| Crystal | Symmetry | Functional | Result |
|---|---|---|---|
| beta-CsSb | P21/c | r²SCAN+rVV10 | m*_DOS (electrons) 1.2 m_0; effective density of states for electrons at T = 300 K 3.3e+19 cm⁻³; energy of the next conduction band above the lowest one 0.05 eV; mh* 0.74 m_0; hole DOS mass mdh 1.0 m_0; 300 K effective density of valence-band states NV 2.5e+19 cm⁻³ |
| KCuHfF7 | No. 63 | DFT-r2SCAN | m*_DOS (electrons) 13 m_0; effective density of states for electrons at T = 300 K 1.2e+21 cm⁻³; separation between the lowest conduction band and the next one of the same spin 0.00 eV; hole DOS mass mdh 21 m_0; 300 K effective density of valence-band states NV 2.4e+21 cm⁻³; splitting between the top valence band and the next same-spin band 0.00 eV |
| LiPuI4 | No. 10 | r²SCAN+rVV10 | m*_DOS (electrons) 21 m_0; effective density of states for electrons at T = 300 K 2.4e+21 cm⁻³; separation between the lowest conduction band and the next one of the same spin 0.16 eV; hole DOS mass mdh 26 m_0; 300 K effective density of valence-band states NV 3.3e+21 cm⁻³; splitting between the top valence band and the next same-spin band 0.04 eV |
| Cs2NaAlBi2 | No. 72 | r²SCAN+rVV10 | m*_DOS (electrons) 0.13 m_0; effective density of states for electrons at T = 300 K 1.1e+18 cm⁻³; energy of the next conduction band above the lowest one 0.23 eV; mh* 1.3 m_0; hole DOS mass mdh 3.7 m_0; 300 K effective density of valence-band states NV 1.8e+20 cm⁻³ |
| Ba3BeZr6Cl18 | R-3c | r²SCAN+rVV10 | m*_DOS (electrons) 5.5 m_0; effective density of states for electrons at T = 300 K 3.2e+20 cm⁻³; energy of the next conduction band above the lowest one 0.00 eV; mh* 18 m_0; hole DOS mass mdh 15 m_0; 300 K effective density of valence-band states NV 1.4e+21 cm⁻³ |
| C12H8N2O7S | No. 9 | r²SCAN+rVV10 | m*_DOS (electrons) 8.7 m_0; effective density of states for electrons at T = 300 K 6.5e+20 cm⁻³; energy of the next conduction band above the lowest one 0.00 eV; mh* 3.1 m_0; hole DOS mass mdh 5.7 m_0; 300 K effective density of valence-band states NV 3.4e+20 cm⁻³ |
| ZnGe2Br6 | C2/c | r²SCAN+rVV10 | m*_DOS (electrons) 3.7 m_0; effective density of states for electrons at T = 300 K 1.8e+20 cm⁻³; energy of the next conduction band above the lowest one 0.00 eV; mh* 0.72 m_0; hole DOS mass mdh 1.2 m_0; 300 K effective density of valence-band states NV 3.2e+19 cm⁻³ |
| Sr2AuF6 | No. 64 | DFT-r2SCAN | m*_DOS (electrons) 23 m_0; effective density of states for electrons at T = 300 K 2.8e+21 cm⁻³; separation between the lowest conduction band and the next one of the same spin 1.66 eV; hole DOS mass mdh 20 m_0; 300 K effective density of valence-band states NV 2.3e+21 cm⁻³; splitting between the top valence band and the next same-spin band 1.22 eV |
| InF | P63/m | r²SCAN+rVV10 | m*_DOS (electrons) 1.9 m_0; effective density of states for electrons at T = 300 K 6.8e+19 cm⁻³; energy of the next conduction band above the lowest one 0.00 eV; mh* 0.46 m_0; hole DOS mass mdh 0.90 m_0; 300 K effective density of valence-band states NV 2.2e+19 cm⁻³ |
| Ca2Gd2NiMnO8 | No. 8 | r²SCAN+U | m*_DOS (electrons) 4.3 m_0; effective density of states for electrons at T = 300 K 2.2e+20 cm⁻³; separation between the lowest conduction band and the next one of the same spin 0.61 eV; energy of the opposite-spin conduction band minimum above the CBM 0.81 eV; mh* 0.77 m_0; hole DOS mass mdh 1.4 m_0 |
| Cu2MgSiSe2S2 | Fmm2 | DFT-r2SCAN | m*_DOS (electrons) 0.24 m_0; effective density of states for electrons at T = 300 K 2.9e+18 cm⁻³; energy of the next conduction band above the lowest one 0.44 eV; mh* 1.0 m_0; hole DOS mass mdh 1.7 m_0; 300 K effective density of valence-band states NV 5.8e+19 cm⁻³ |
| KSbClF3 | No. 61 | DFT-r2SCAN | m*_DOS (electrons) 9.2 m_0; effective density of states for electrons at T = 300 K 7e+20 cm⁻³; energy of the next conduction band above the lowest one 0.00 eV; mh* 12 m_0; hole DOS mass mdh 16 m_0; 300 K effective density of valence-band states NV 1.5e+21 cm⁻³ |
| NaMg3(HPO4)2(PO4) | C2/c | DFT-r2SCAN | m*_DOS (electrons) 0.47 m_0; effective density of states for electrons at T = 300 K 8.2e+18 cm⁻³; energy of the next conduction band above the lowest one 2.24 eV; mh* 23 m_0; hole DOS mass mdh 22 m_0; 300 K effective density of valence-band states NV 2.5e+21 cm⁻³ |
| La2Si2O7 | No. 14 | DFT-r2SCAN | m*_DOS (electrons) 0.71 m_0; effective density of states for electrons at T = 300 K 1.5e+19 cm⁻³; energy of the next conduction band above the lowest one 0.26 eV; mh* 3.6 m_0; hole DOS mass mdh 3.2 m_0; 300 K effective density of valence-band states NV 1.5e+20 cm⁻³ |
| GaAl3Sb4 | No. 215 | r²SCAN+rVV10 | m*_DOS (electrons) 0.13 m_0; effective density of states for electrons at T = 300 K 1.2e+18 cm⁻³; energy of the next conduction band above the lowest one 0.87 eV; mh* 0.35 m_0; hole DOS mass mdh 1.3 m_0; 300 K effective density of valence-band states NV 3.6e+19 cm⁻³ |
| Mn7(HPO4)4(PO4)2 | P-1 | r²SCAN+U | m*_DOS (electrons) 0.31 m_0; effective density of states for electrons at T = 300 K 4.3e+18 cm⁻³; separation between the lowest conduction band and the next one of the same spin 0.94 eV; energy of the opposite-spin conduction band minimum above the CBM 0.14 eV; mh* 5.0 m_0; hole DOS mass mdh 5.9 m_0 |
| Ca2TeO5 | No. 14 | DFT-r2SCAN | m*_DOS (electrons) 0.61 m_0; effective density of states for electrons at T = 300 K 1.2e+19 cm⁻³; energy of the next conduction band above the lowest one 0.36 eV; mh* 8.3 m_0; hole DOS mass mdh 16 m_0; 300 K effective density of valence-band states NV 1.6e+21 cm⁻³ |
| C7H12N2O3 | No. 2 | r²SCAN+rVV10 | m*_DOS (electrons) 4.8 m_0; effective density of states for electrons at T = 300 K 2.7e+20 cm⁻³; energy of the next conduction band above the lowest one 0.10 eV; hole DOS mass mdh 23 m_0; 300 K effective density of valence-band states NV 2.8e+21 cm⁻³; valence-band separation Ev1 − Ev2 0.53 eV |
| CrTa3(PO4)6 | No. 146 | r²SCAN+U | m*_DOS (electrons) 5.6 m_0; effective density of states for electrons at T = 300 K 3.3e+20 cm⁻³; separation between the lowest conduction band and the next one of the same spin 0.00 eV; energy of the opposite-spin conduction band minimum above the CBM 0.03 eV; hole DOS mass mdh 22 m_0; 300 K effective density of valence-band states NV 2.7e+21 cm⁻³ |
| Li2MnV(PO4)2F2 | No. 2 | r²SCAN+U | m*_DOS (electrons) 20 m_0; effective density of states for electrons at T = 300 K 2.3e+21 cm⁻³; separation between the lowest conduction band and the next one of the same spin 0.65 eV; mh* 5.0 m_0; hole DOS mass mdh 6.1 m_0; 300 K effective density of valence-band states NV 3.8e+20 cm⁻³ |
| Ho6NpO12 | No. 148 | DFT-r2SCAN | m*_DOS (electrons) 24 m_0; effective density of states for electrons at T = 300 K 3e+21 cm⁻³; separation between the lowest conduction band and the next one of the same spin 0.00 eV; energy of the opposite-spin conduction band minimum above the CBM 0.08 eV; hole DOS mass mdh 17 m_0; 300 K effective density of valence-band states NV 1.8e+21 cm⁻³ |
| BiHfNbO6 | No. 102 | DFT-r2SCAN | m*_DOS (electrons) 5.7 m_0; effective density of states for electrons at T = 300 K 3.4e+20 cm⁻³; energy of the next conduction band above the lowest one 0.00 eV; mh* 1.2 m_0; hole DOS mass mdh 3.2 m_0; 300 K effective density of valence-band states NV 1.4e+20 cm⁻³ |
| C11H11N5O7 | No. 2 | r²SCAN+rVV10 | m*_DOS (electrons) 8.4 m_0; effective density of states for electrons at T = 300 K 6.1e+20 cm⁻³; energy of the next conduction band above the lowest one 0.09 eV; mh* 3.8 m_0; hole DOS mass mdh 6.4 m_0; 300 K effective density of valence-band states NV 4e+20 cm⁻³ |
| LaNdH2I4 | No. 187 | r²SCAN+rVV10 | m*_DOS (electrons) 2.5 m_0; effective density of states for electrons at T = 300 K 9.8e+19 cm⁻³; energy of the next conduction band above the lowest one 0.32 eV; mh* 2.3 m_0; hole DOS mass mdh 3.5 m_0; 300 K effective density of valence-band states NV 1.7e+20 cm⁻³ |